Calculated properties

We ran r2SCAN meta-GGA on Ti3Mo2 in I4/mmm and found that its Mo atomic magnetic moment μ(Mo) is -0.05 μB.